{"formula": "GeO2 on Ge(110)", "case": "O atom (bonded to 1 H at 0.98 Å and 1 Ge at 1.73 Å with an angle of 116°; 1.9 Å into the amorphous GeO2 from the interface) in a stack", "xc": "r2SCAN ΔSCF on HSE06 geometries", "remark": "atoms' shifts narrowly missed their lab check; one small model of the interface", "core-level O 1s binding-energy shift (relative to the mean line inside the amorphous GeO2) [eV]": -0.30}